DFT (r2SCAN) gives the complex formed by N replacing O and Si replacing La in hexagonal lanthanum oxide (space group No. 164) (charge -2, at a 6-fold site of O, C1 but nearly Cs symmetry, local vibrational mode: the 3rd highest of 3, mainly a stretch of O-Si) (remark: its lab check passed, but had no case like this) a harmonic wavenumber of 604 cm-1, a wavenumber ν̃ in the harmonic approximation (Si-30 replacing Si-28 on the defect's Si site) of 598 cm-1 and a harmonic vibrational frequency with ¹⁸O substituted for ¹⁶O at an O site 1.76 Å from the defect Si atom of 589 cm-1. DFT (PBEsol) predicts that the band of the O-H stretch of weakly hydrogen-bonded OH bonded to Si (the lower in wavenumber of 2 such; one mode per cell) at the reacting site before the step Ga-O-H* + HfCl4 → Ga-O-HfCl3* + HCl (earlier: GaMe3 binds at O-H and loses Me as CH4, then H2O replaces the grafted group's Me with OH, releasing CH4 (twice)) on α-cristobalite SiO2(101) with 4.9 single silanols per nm² (1.6 nm² cell) (remark: such values missed their lab check in r2SCAN+rVV10; another conformer than in r2SCAN+rVV10) has a harmonic wavenumber of 3496 cm-1.